Computed values

Si on Ti's site in amorphous Ti47N33O20, mean over sites by PBEsol on r2SCAN geometries (remark: not checked against measurements; a learned potential made the glass; only 1 site gave a value; sites were chosen for an easy hop of the host's atom) → binding energy to a neighbouring Ti vacancy (positive if they attract) 0.45 eV, activation energy of the vacancy hop relative to Ti's own (barrier difference less binding) -1.02 eV
Ti-site Re in amorphous TiB₂, mean over sites by DFT-r2SCAN (remark: not checked against measurements; a learned potential made the glass; some hops differ from the host atom's; sites were chosen for an easy hop of the host's atom) → binding energy to a neighbouring Ti vacancy (positive if they attract) -0.03 eV, activation energy of the vacancy hop relative to Ti's own (barrier difference less binding) 0.65 eV
Ti-site Sb in amorphous TiN, mean over sites by DFT-r2SCAN (remark: not checked against measurements; a learned potential made the glass; only 1 site gave a value; sites were chosen for an easy hop of the host's atom) → binding energy to a neighbouring Ti vacancy (positive if they attract) 0.63 eV, activation energy of the vacancy hop relative to Ti's own (barrier difference less binding) -1.48 eV